First-principles data

Task: estimate the HISS result for Ag3GaMgZn (P2_1/m).
Answer: density of states within about 0.4 eV of the Fermi energy 0.234 states/eV per atom